Computed values

AlAs:C (F-43m, [C] = 1.4×10²¹ cm⁻³, 6.25% of the As sublattice), non-SOC calculation, ordered array of neutral impurities, host at its undoped r2SCAN lattice constants by r²SCAN (remark: not checked against measurements) => Fermi level depth below the valence band maximum (undoped host, rigid-band approximation, same hole concentration) 0.228 eV, rigid-band density of states at the Fermi level of the undoped host at the same hole concentration 9e+21 per eV per cm³
InAlP$_2$:C (space group P-4m2) with C substituting 1.56% of P, [C_P] = 3.4×10²⁰ cm⁻³, ordered alloy, neutral dopants in a periodic supercell, undoped r2SCAN lattice parameters, without SOC by r²SCAN (remark: not checked against measurements) => E$_V$ − E$_F$ (undoped host with the same number of holes in jellium) 0.151 eV
P-4m2 phase of GaAlAs$_2$ in which carbon substitutes for 6.25% of the arsenic atoms (1.4×10²¹ dopants per cm³), ordered alloy, neutral dopants in a periodic supercell, undoped r2SCAN lattice parameters, without SOC by TASK on r2SCAN geometries (remark: not checked against measurements) => E$_V$ − E$_F$ (undoped host with the same number of holes in jellium) 0.294 eV
C-doped InSb (F-43m, 4.5×10²⁰ cm⁻³, 3.12% of Sb sites substituted), neutral dopants in a periodic supercell, lattice constants fixed at the undoped r2SCAN+rVV10 values, without SOC by TASK on r2SCAN geometries (remark: not checked against measurements) => E$_V$ − E$_F$ (undoped host with the same number of holes in jellium) 0.210 eV
P-4m2 phase of GaAlAs$_2$ in which magnesium substitutes for 12.5% of the gallium atoms (1.4×10²¹ dopants per cm³), ordered alloy, neutral dopants in a periodic supercell, undoped r2SCAN lattice parameters, without SOC by TASK on r2SCAN geometries (remark: not checked against measurements) => E$_V$ − E$_F$ (undoped host with the same number of holes in jellium) 0.294 eV
Cd-doped InSb (F-43m, 9.0×10²⁰ cm⁻³, 6.25% of In sites substituted), neutral dopants in a periodic supercell, lattice constants fixed at the undoped r2SCAN+rVV10 values, without SOC by r²SCAN (remark: not checked against measurements) => Fermi level depth below the valence band maximum (undoped host, rigid-band approximation, same hole concentration) 0.307 eV, rigid-band density of states at the Fermi level of the undoped host at the same hole concentration 4.8e+21 per eV per cm³